a bilayer of MoSSe (Se-Mo-S from the bottom) on MoSSe (S-Mo-Se from the bottom) in AbA BcB stacking, under a vertical pressure of 2 GPa, sites lettered from the bottom, anions in capitals by HSE06 on r²SCAN+rVV10 geometries (remark: not checked against measurements) -> energy splitting of the two highest occupied bands at K 70 meV, mean on-site electrostatic potential of the top layer with respect to that of the bottom layer -54.6 mV